PBE+D4 predicts that Al2PAs (R3m) has a cell volume per atom of 21 Å³ per atom. PBEsol predicts that the (10-10) surface of ZrTi2 (P6/mmm) (8.1 Å film) has a surface energy per unit area of 2.2 J/m2. PBE gives the (001) surface of bcc Fe (Im-3m) (11.3 Å film) an average distance from each atom to its closest neighbor of 2.448 Å, a distance between the top and bottom atomic planes of the slab of 9.983 Å and a smallest interatomic separation of 2.439 Å. PET-MAD-S 1.6 (machine-learned potential) predicts that YScAs2 (P4/mmm) has a cell volume per atom of 23 Å³ per atom. PBE gives a hafnium-for-tantalum substitution in Ta2NbAl9 (Fmmm) (1 in every 6 substituted) an average DOS within approximately ±0.4 eV of the Fermi level of 0.206 states/eV per atom. LDA predicts that a neutral arsenic-site vacancy (site 1 of 2) in Ga2PAs (Cm) (32-atom supercell, referenced to the pure elements) (remark: doubtful: it includes the strain energy of another functional's geometry) has a formation energy E_f of 3.6 eV. PBE predicts that a (110)-oriented half-Heusler LiInSn surface (F-43m) (11.8 Å thin film) (remark: doubtful: it includes the strain energy of another functional's geometry) has a surface energy per unit area of 0.5 J/m2. PBEsol+U predicts that YCu2Er (Fm-3m) has a calculated band gap of 0.0 eV. PBE gives the (010) surface of InAlSb2 (Cm) (5.7 Å film) a surface energy per unit area of 0.1 J/m2. LDA gives a 2D sheet of PtS2 (platinum(IV) sulfide) (P-3m1) (2 ML) an average electron effective mass of 0.35 m_e. PET-OMat-S (machine-learned potential) gives a neutral sulfur-site vacancy (site 3 of 5) in Mg3Zn3S5Se (P3m1) (36-atom supercell, referenced to the pure elements) a formation energy E_f of 4.2 eV. PET-OMat-S (machine-learned potential) predicts that a neutral nitrogen-site vacancy (next to 3 Hf and 3 Ti) in HfTi2N3 (P-3m1) (24-atom supercell, referenced to the pure elements) has a formation energy E_f of 3.2 eV.